Compound & Space group & Case & Method & Surface energy γ [J m-2] \\
\hline
ordered Mg$_{0.25}$Zn$_{0.75}$O & Cm, monoclinic & (010)-oriented surface & r²SCAN & 1.26 \\
SmAsS & Pnma, orthorhombic & (100)-oriented surface & r²SCAN & 0.56 \\